crystal; system; functional; remark; result
amorphous SiO₂ with 4.1 OH per 100 Å² of surface; "bis(ethylcyclopentadienyl)ruthenium adsorbed on a full inhibitor layer of phenylphosphonic acid (bound by PhPO3H2 + OH* → PC6H6O3* + H2O; 3.4 per nm²), less one molecule per cell,, cell footprint 1.45 nm²"; transition-state theory on optB88-vdW//r2SCAN+rVV10; "not checked against measurements; one patch of a glass that a learned potential made; the slab has a lower form; with estimated vibrations"; "molecular desorption activation energy from the local Arrhenius slope at 250 °C 0.92 eV; log10[k_des,mol (s⁻¹)] at 150 °C 7.2; log10[k_des,mol (s⁻¹)] at 250 °C 9.3; log10[k_des,mol (s⁻¹)] at 350 °C 10.8"
molybdenum (110) surface with an ordered (2×1) oxygen adlayer in three-fold hollows at half-monolayer coverage; MoO2Cl2 adsorbed, cell footprint 1.12 nm²; transition-state theory on rev-vdW-DF2//r2SCAN+rVV10; "not checked against measurements; a bond of the adsorbed molecule is much longer than in the gas"; "molecular desorption activation energy from the local Arrhenius slope at 250 °C 2.04 eV; log10[k_des,mol (s⁻¹)] at 150 °C -6.1; log10[k_des,mol (s⁻¹)] at 250 °C -1.4; log10[k_des,mol (s⁻¹)] at 350 °C 1.7; log10[k_des,mol (s⁻¹)] at 450 °C 4.0"
(2×1)-reconstructed Si(100) with each dimer capped by one NH₂ and one H (NH₂ groups all on the same side of the row); "MoCl5 adsorbed on a full inhibitor layer of butanethiol (bound by BuSH + NH2* → C4H9S* + NH3; 3.4 per nm²), less one molecule per cell,, cell footprint 1.18 nm²"; transition-state theory on r2SCAN+rVV10; "not checked against measurements; with estimated vibrations"; "molecular desorption activation energy from the local Arrhenius slope at 400 °C 1.05 eV; log10 of the prefactor of molecular desorption in s⁻¹ at 400 °C 17.7; log10[k_des,mol (s⁻¹)] at 250 °C 7.6; log10[k_des,mol (s⁻¹)] at 400 °C 9.9; log10[k_des,mol (s⁻¹)] at 550 °C 11.3"
a-Si₃N₄ with an areal density of 4.3 per nm² for NH₂ and 4.3 per nm² for NH; "HfCl4 adsorbed on a full inhibitor layer of phenol (bound by phenol → C6H5O* + H*; 1.7 per nm²), less one molecule per cell,, cell footprint 1.16 nm²"; transition-state theory on optB88-vdW//r2SCAN+rVV10; "not checked against measurements; one patch of a glass that a learned potential made; the slab has a lower form; with estimated vibrations"; "molecular desorption activation energy from the local Arrhenius slope at 250 °C 2.00 eV; log10[k_des,mol (s⁻¹)] at 150 °C -5.0; log10[k_des,mol (s⁻¹)] at 250 °C -0.4; log10[k_des,mol (s⁻¹)] at 350 °C 2.6"
(2×1)-reconstructed Si₀.₅Ge₀.₅(100) with each dimer atom capped by one H; bis(cyclopentadienyl)ruthenium adsorbed, cell footprint 1.22 nm²; transition-state theory on r2SCAN+rVV10; "not checked against measurements; one random arrangement of the alloy"; "molecular desorption activation energy from the local Arrhenius slope at 250 °C 0.47 eV; log10 of the prefactor of molecular desorption in s⁻¹ at 250 °C 16.2; log10[k_des,mol (s⁻¹)] at 150 °C 10.6; log10[k_des,mol (s⁻¹)] at 250 °C 11.7; log10[k_des,mol (s⁻¹)] at 350 °C 12.4; log10[k_des,mol (s⁻¹)] at 450 °C 12.9"
amorphous MoO3 with 4.1 OH per nm² (a model of molybdenum's native oxide); "MoO2Cl2 adsorbed on a full inhibitor layer of bis(dimethylamino)dimethylsilane (bound by SiMe2(NMe2)2 + H* → SiC4H12N* + C2H7N; 2.0 per nm²), 1.46 nm² cell"; transition-state theory on HSE06-D3(BJ)//r2SCAN+rVV10; "not checked against measurements; one patch of a glass that a learned potential made; with estimated vibrations"; "molecular desorption activation energy from the local Arrhenius slope at 400 °C 0.73 eV; log10[k_des,mol (s⁻¹)] at 250 °C 11.1; log10[k_des,mol (s⁻¹)] at 400 °C 12.7"
bare Ru(0001); "HfCl4 adsorbed on a full inhibitor layer of 1,3-diisopropylimidazol-2-ylidene (bound by IiPr → C9H15N2* + ½ H2; 1.9 per nm²), less one molecule per cell,, 1.57 nm² cell"; transition-state theory on r2SCAN+rVV10; "not checked against measurements; with estimated vibrations"; "molecular desorption activation energy from the local Arrhenius slope at 250 °C 3.20 eV; log10 of the prefactor of molecular desorption in s⁻¹ at 250 °C 17.6; log10[k_des,mol (s⁻¹)] at 150 °C -20.6; log10[k_des,mol (s⁻¹)] at 250 °C -13.2; log10[k_des,mol (s⁻¹)] at 350 °C -8.3"
amorphous HfO₂ with 6.7 OH per 100 Å² of surface; "GaCl3 adsorbed on a full inhibitor layer of (dimethylamino)trimethylsilane (bound by SiMe3(NMe2) + H* → SiC3H9* + C2H7N; 2.5 per nm²), less one molecule per cell,, cell footprint 1.19 nm²"; transition-state theory on optB88-vdW//r2SCAN+rVV10; "not checked against measurements; one patch of a glass that a learned potential made; with estimated vibrations"; "molecular desorption activation energy from the local Arrhenius slope at 250 °C 1.81 eV; log10[k_des,mol (s⁻¹)] at 150 °C -3.4; log10[k_des,mol (s⁻¹)] at 250 °C 0.7; log10[k_des,mol (s⁻¹)] at 350 °C 3.5"